Computed values

Calculations on the H(i) defect in zinc-blende cadmium telluride (charge -1, C2v symmetry, local vibrational mode: the 3rd highest of 3, a bend or wag of H across its bonds to Cd and Cd) with DFT-r2SCAN yield a share of the mode's kinetic energy (on the defect's H) of 0.99 and an angle of the motion from a ⟨110⟩ direction (for the defect's H) of 0 degrees.

Calculations on a Si(Ga)-Si(Ga) pair in IGZO [P2/m, No. 10] (Ga and Zn ordered in rows, charge +2, Ci but nearly C2h symmetry, local vibrational mode: the highest of 8) with DFT-r2SCAN yield a share of the mode's kinetic energy (on an O 1.62 Å from the defect's Si, the higher in share of 2 such) of 0.28, a share of the mode's kinetic energy (on an O 1.62 Å from the defect's Si, the lower in share of 2 such) of 0.28, a share of the mode's kinetic energy (on one of the defect's two Si) of 0.20 and a share of the mode's kinetic energy (on the other of the defect's two Si) of 0.19.

Calculations on an O(i)-H(i) pair in m-hafnium oxide (charge +1, at a 3-fold site of O, C1 symmetry, local vibrational mode: the 3rd highest of 4, mainly a stretch of O-O) with DFT-r2SCAN yield a share of the mode's kinetic energy (on the defect's O) of 0.49 and a share of the mode's kinetic energy (on an O 1.49 Å from the defect's O) of 0.49.

Calculations on N on O's site next to Na on Mg's site in MgO [Fm-3m] (charge +3, C1 symmetry, local vibrational mode: the 3rd highest of 3, mainly a stretch of Mg-N) with DFT-r2SCAN (remark: may lie within the host's longitudinal optical band) yield a share of the mode's kinetic energy (on a Mg 1.96 Å from the defect's N) of 0.27, a share of the mode's kinetic energy (on a nearby O, the higher in share of 2 such) of 0.24, a share of the mode's kinetic energy (on the defect's N) of 0.21, a share of the mode's kinetic energy (on a nearby O, the lower in share of 2 such) of 0.08 and an angle of the motion from a ⟨111⟩ direction (for the defect's N) of 5 degrees.